1. Li2Se (P4/nmm): HSEsol energy of formation -1.33 eV per atom [experimental value: Li2Se (Fm-3m): formation enthalpy -434.1 kJ/mol, or -1.5 eV/atom (298 K, average of two measurements, calorimetry)]
2. LiLuO2 (C2/c): HSE06 hybrid DFT volume 12.0 Å³ per atom
3. Si3I3Cl5 (P1): rev-vdW-DF2 volume 34.3 Å³ per atom
4. Ni4O3F2 (P-3m1): DFT (PBE) density 5.46 g/cm³, energy above competing phases 169 meV/atom, cohesive energy 4.37 eV/atom
5. Pa2OsAs (R-3m): DFT (PBEsol) density 13.24 g/cm³, states at Fermi level 1.34 per eV per atom
6. Au2SiS4 (I222): HSE06 hybrid DFT theoretical least direct gap 1.46 eV
7. Ga2(BO3)F3 (R32): r2SCAN meta-GGA density 4.97 g/cm³, cohesive energy 5.15 eV/atom
8. UTiB4 (P6/mmm): r2SCAN meta-GGA energy given off in reacting with ice 2.65 eV per molecule
9. CsNiS2 (Immm): r²SCAN+rVV10 volume 27.3 Å³ per atom
10. LaPO4 (I41/amd): r2SCAN meta-GGA net moment 0.00 μB per atom
11. K4As2O7 (C2/m): DFT (PBE) density 2.80 g/cm³, energy above competing phases 49 meV/atom, cohesive energy 4.03 eV/atom
12. Cs2SnI3Br3 (Fmm2): HSE06 hybrid DFT theoretical band gap 1.17 eV [experimental value: Cs2SnI3Br3 (cubic, Fm-3m): band gap 1.43 eV]
13. Be(BF4)F (P31c): an optimally tuned hybrid (PBE-based) theoretical excess of the least direct gap over the band gap, by the optimally tuned hybrid 0.00 eV, tuned share of exact exchange at short range 52.7 %, spread of the Wannier function that it's tuned on 0.94 Å²
14. CdVF6 (R-3): r2SCAN meta-GGA theoretical least direct gap 0.84 eV
15. RhPtCd2H2 (P4/mmm): r2SCAN meta-GGA bulk modulus 137 GPa
16. NaMgSCl7 (R3): HSE06 hybrid DFT theoretical least direct gap 4.04 eV
17. Sr2Fe2O5 (Cmmm): r²SCAN+U energy of formation -2.38 eV per atom [experimental value: Sr2Fe2O5 (Ima2): formation enthalpy -509.6 kcal/mol (298 K)]
18. Li4Fe2O7(O2) (P1): DFT (PBE) energy of formation -1.30 eV per atom
19. SrPbTi2O6 (R3m): r2SCAN meta-GGA volume 12.2 Å³ per atom
20. Cs2Ba(O2)2 (I-42d): r2SCAN meta-GGA energy of formation -1.55 eV per atom
21. Ce2UO5 (R-3m): PBEsol+U static permittivity 24.2
22. MnScTiO4 (C2/m): r²SCAN+U+rVV10 volume 11.9 Å³ per atom
23. Rb2MgCrF6 (Cmmm): r²SCAN+U energy of formation -3.21 eV per atom
24. BaAlBO4 (R3c): r2SCAN meta-GGA energy of formation -3.09 eV per atom